DFT results

Calculations on monoclinic ZrCu<sub>2</sub>Se<sub>2</sub>S in #12 with r2SCAN shifted to the HSE06 gap yield a refractive index for 589 nm light polarised parallel to the b-axis of 3.40, a principal refractive index at 589 nm (16° from a) of 3.47 and a refractive index at 23° from [001] at a wavelength of 589 nm of 3.95.
With r2SCAN+rVV10 shifted to the HSE06 gap, we obtain for monoclinic ZrAgCsSeS<sub>2</sub> in #11 a principal refractive index at 589 nm (14° from a) of 2.59, a refractive index for 589 nm light polarised parallel to the b-axis of 2.99 and a refractive index at 37° from [001] at a wavelength of 589 nm of 3.08.